Calculated properties

formula  theory  remark  Ge-C distance to the leaving ligand in the reactant [Å]  total Wiberg-Mayer bond order to the leaving ligand  relaxed force constant of the bond that breaks [N/m]  Bader charge on the leaving ligand in the reactant [e]  electronic dissociation energy to unrelaxed fragments [kJ/mol]
gas-phase reaction GeMe3(nBu) → GeMe3 + nBu  PBE0-D3(BJ)  -  1.959  0.89  250  -0.39  361
gas-phase reaction GeMe3F → GeMe2F + Me  PBE0-D3(BJ)  -  1.936  0.90  269  -0.37  381
gas-phase reaction GeCpMe3 → GeCpMe2 + Me  PBE0-D3(BJ)  -  1.951  0.91  256  -0.39  373
gas-phase reaction GeH3(nPr) → GeH3 + nPr  PBE0-D3(BJ)  -  1.952  0.94  255  -0.34  354
gas-phase reaction GeMe2 → GeMe + Me  PBE0-D3(BJ)  a structure keeps a stray imaginary mode  1.991  0.97  212  -0.43  315
gas-phase reaction Ge(CF3)Cl3 → GeCl3 + CF3  PBE0-D3(BJ)  -  2.008  0.74  229  -0.36  282
gas-phase reaction GeMe3Et → GeMe2Et + Me  PBE0-D3(BJ)  -  1.954  0.91  254  -0.40  378
gas-phase reaction GeMe3(vinyl) → GeMe3 + vinyl  PBE0-D3(BJ)  -  1.942  0.89  265  -0.44  392